First-principles data

| Compound | Symmetry | Case | Method | Remark | Result |
|---|---|---|---|---|---|
| YCoNi3Sn6 | Cm | -3% biaxial strain in the (001) plane | DFT-HSE06 | - | density of states within about 0.4 eV of the Fermi energy 0.365 states/eV per atom |
| Ti2NbWCo4Al4 | Cm | - | DFT-PBEsol | - | density of states within about 0.4 eV of the Fermi energy 0.692 states/eV per atom |
| Sc6As4SeS | C2 | - | WC | - | density of states within about 0.4 eV of the Fermi energy 0.342 states/eV per atom |
| Fe3Pt2Pd | Imma | no spin | BEEF-vdW | - | density of states within about 0.4 eV of the Fermi energy 2.089 states/eV per atom |
| PuIn2 | Cmmm | +2.25% biaxial strain in the (100) plane | PBEsol+SOC | not the ground state | density of states within about 0.4 eV of the Fermi energy 1.982 states/eV per atom; maximum site-projected spin moment 4.786 μB; largest orbital moment magnitude on any atom 2.411 μB |
| Ca2LaYGa4Si4 | C2/m | - | DFT-r2SCAN | - | density of states within about 0.4 eV of the Fermi energy 0.330 states/eV per atom |
| ZrTa6C7 | C2/m | +3% biaxial strain in the (001) plane, other dimensions held | WC | - | density of states within about 0.4 eV of the Fermi energy 0.319 states/eV per atom |
| HfZr2Pd4As4 | Pm | +2.25% strain applied along the [001] axis | BLYP | doubtful: the average over energy may be far from the value at the Fermi level itself, and can even change the other way | density of states within about 0.4 eV of the Fermi energy 0.244 states/eV per atom |
| Ti2Co5NiAl4 | I4/mmm | +1.5% strain applied along the [001] axis | DFT-r2SCAN | - | density of states within about 0.4 eV of the Fermi energy 0.692 states/eV per atom; strain energy 1.472 meV/atom; uniaxial stress (tension positive) 1.817 GPa |
| TaNbC2 | P2/m | atomic ordering with P2/m symmetry | WC | - | density of states within about 0.4 eV of the Fermi energy 0.341 states/eV per atom |
| MnCu3Fe6Al6 | C2 | -1% biaxial strain in the (010) plane | DFT-PBEsol | - | density of states within about 0.4 eV of the Fermi energy 0.966 states/eV per atom; spin polarisation of the electronic states near the Fermi level -2.76 %; maximum site-projected spin moment 1.948 μB; strain energy 2.901 meV/atom; mean in-plane stress (negative in compression) -4.173 GPa |
| Ta2W9Mo | P-3m1 | - | LAK | - | density of states within about 0.4 eV of the Fermi energy 0.350 states/eV per atom |
| Fe3PtNi12 | P4/mmm | - | vdW-DF-cx | - | density of states within about 0.4 eV of the Fermi energy 1.028 states/eV per atom; spin polarisation of the electronic states near the Fermi level -51.54 %; maximum site-projected spin moment 2.906 μB |
| ZrNbMo2S8 | P-6m2 | - | HSE06+D3(BJ) | - | density of states within about 0.4 eV of the Fermi energy 0.232 states/eV per atom |
| NbMoWReSe8 | Pmm2 | +1.5% biaxial strain in the (010) plane, other dimensions held | HSE12 | - | density of states within about 0.4 eV of the Fermi energy 0.235 states/eV per atom |
| Ba2HfBiO6 | P2_1/c | keeping the Sr2HfBiO6 lattice | mBEEF | - | density of states within about 0.4 eV of the Fermi energy 0.186 states/eV per atom |